When an O atom (neighbours Ga at 1.74 Å (which has 3 O), Zn at 1.95 Å (4 O), Zn at 2.00 Å (4 O); 3.03 Å from the defect) at an O vacancy (charge +2; the missing O was bonded to 1 In, 1 Ga and 1 Zn; nearest metals Zn at 2.2 Å, Ga at 2.5 Å, In at 2.7 Å, Ga at 3.2 Å and In at 3.4 Å) in InGaZnO₄ quenched into the amorphous state at 3 K ps⁻¹ is calculated with HSE06 ΔSCF on r2SCAN geometries (remark: not checked against measurements; a learned potential made the glass; without the cell's charged background, about 0.2 eV higher per unit of positive charge), the XPS chemical shift ΔEb of the O 1s level relative to its mean in the defect-free film is 0.50 eV.
When an O atom (in C2H7O2Si; bonded to H and O; accepting an H bond from O, donating an H bond to O) of the adsorbed product of the step O-SiMe2(NMe2)* + H2O2 → O-SiMe2(OOH)* + HNMe2 (earlier: SiMe2(NMe2)2 binds at O-H and loses NMe2 as HNMe2) on α-cristobalite SiO₂(101) slab with single (Q3) silanols at a coverage of 4.9 nm⁻² (coverage 0.61 × 10¹⁴ cm⁻²) is calculated with PBEsol ΔSCF on r2SCAN+rVV10 geometries (remark: not checked against measurements; the product may have lower forms; less sure, as electrons probably drifted into a level that the hole pulls down), the O 1s XPS chemical shift vs. O bonded to both H and O in the free H₂O₂ molecule is -1.71 eV.